{"compound": "3C-SiC", "system": "Pb at the C position, neutral charge state", "method": "PBEsol (partly with r2SCAN force constants) + T-matrix and Boltzmann transport", "remark": "the same calculation in r2SCAN missed its lab check; rough, as it's largely extrapolated to long waves", "κ_L at 300 K with 1 × 10²¹ defects/cm³ [W m⁻¹ K⁻¹]": 34.6}